First-principles data

Crystal & Symmetry & Case & Theory & Remark & E_f [eV per atom] & lab value \\
\hline
TiTaNbCo9 & P4mm & - & DFT (PBE) & - & -0.2 & - \\
NiSi & P63/mmc & started as NiAs type & DFT (r2SCAN) & doubtful: it includes the strain energy of another functional's geometry & -0.4 & NiSi (Pnma): formation enthalpy -0.442 eV/atom (298 K) \\
Au4Co15Sb & P4/mmm, tetragonal & - & DFT (PBE) & - & 0.2 & - \\
TiHf2Pb3O9 & Pm, monoclinic & - & DFT (PBEsol) & - & -2.6 & - \\
Sn8Cu5Au3 & Pm, monoclinic & - & MACE-MPA-0 (machine-learned potential) & - & -0.1 & - \\
Sn2LaRbS6 & P4/mmm, tetragonal & - & PET-OMat-S (machine-learned potential) & - & -0.8 & - \\
ZrBe5 & P6/mmm, hexagonal & - & DFT (PBE) & - & -0.2 & - \\
zinc metasilicate & R32, rhombohedral & - & DFT (r2SCAN) & - & -2.3 & ZnSiO3 (phase not stated): formation enthalpy -1262 kJ/mol, or -2.616 eV/atom \\
aluminum orthotantalate & P-4m2, tetragonal & - & DFT (PBEsol) & doubtful: it includes the strain energy of another functional's geometry & -2.8 & - \\
ZrCoN2 & R-3m & - & DFT (PBE) & not the ground state; doubtful: it includes the strain energy of another functional's geometry & -0.7 & - \\
Co3Fe & P4/mmm, tetragonal & - & DFT (PBEsol) & - & 0.0 & - \\
MnZnTe2 & R-3m & - & DFT (PBEsol) & - & -0.1 & - \\
strontium aluminum niobate & P4/mmm, tetragonal & - & DFT (PBEsol) & - & -3.0 & - \\
Ti2ZrHfS8 & P422, tetragonal & - & DFT (PBEsol) & - & -1.2 & - \\
PtMgO2 & R-3m, rhombohedral & - & DFT (PBE) & - & -0.9 & - \\
CoPtGeSi & Pmc2_1, orthorhombic & - & DFT (PBE) & - & -0.5 & - \\